DFT results

According to vdW-DF, a neutral missing S atom (site 1 of 4) in rhombohedral NbWS₄ (space group R3m, rhombohedral) (24-atom cell) has a density of electronic states g(E) within roughly 0.4 eV on either side of the Fermi level of 0.419 states/eV per atom.
According to DFT-PBE, the (100) surface of rutile VO2 (space group P42/mnm) (4.5 Å film) has a density of electronic states g(E) within roughly 0.2 eV on either side of the Fermi level of 0.379 states/eV per atom, a spin polarization near EF of 99.82 % and a maximum local spin moment of 1.028 Bohr magnetons.